PBE+U run on BaCo3Mn4O12 (Im-3, no. 204) finished: formation energy per atom = -1.79 eV/atom
PBEsol run on LiBPbO4 (I-4) finished: formation energy per atom = -1.72 eV/atom
LDA run on SnPtSe4 (P-3m1) (remark: doubtful: it relaxed to a cell whose proportions differ from the given one's by over 8%) finished: formation energy per atom = -0.35 eV/atom
r²SCAN run on ordered Zr0.5Ti0.5Ge (Pmmn, no. 59) (remark: doubtful: it includes the strain energy of another functional's geometry) finished: formation energy per atom = -0.56 eV/atom